First-principles data

Task: estimate the r2SCAN meta-GGA result for N on Si's site next to Sb on Si's site in diamond cubic Si (Fd-3m) (charge 0, C3v symmetry, atom: the defect's N, with 3 Si as neighbours).
Answer: largest wavenumber from the one-atom partial Hessian (rest of the lattice frozen) 615 1/cm, middle principal Einstein frequency of the atom with the rest of the lattice held fixed 606 1/cm and ν̃_E (softest axis, all other atoms fixed) 329 1/cm

Q: What does r2SCAN meta-GGA give for a fluorine dopant on a carbon site neighboring a boron dopant on a silicon site in 4H-SiC (4H polytype, charge +2, Cs symmetry, atom: the defect's F, with 3 Si as neighbours)?
A: The largest wavenumber from the one-atom partial Hessian (rest of the lattice frozen) is 296 1/cm, the middle principal Einstein frequency of the atom with the rest of the lattice held fixed is 238 1/cm and the ν̃_E (softest axis, all other atoms fixed) is 221 1/cm.

Task: estimate the r2SCAN meta-GGA result for the oxygen vacancy neighboring a phosphorus dopant on a silicon site in alpha-quartz SiO2 (P3221) (charge -1, C1 symmetry, atom: the defect's P, with 2 O and 1 Si as neighbours).
Answer: largest wavenumber from the one-atom partial Hessian (rest of the lattice frozen) 493 1/cm, middle principal Einstein frequency of the atom with the rest of the lattice held fixed 478 1/cm and ν̃_E (softest axis, all other atoms fixed) 414 1/cm